Calculated properties

Formula & Space group & Method & Result \\
\hline
ZrVW$_2$ & #123 & HSE & calculated E$_g$ 0.00 eV \\
RuWCN & #109 & GGA-PBEsol & lowest ω$_{opt}$(Γ) (< 0 if imaginary) -157.5 cm-1 \\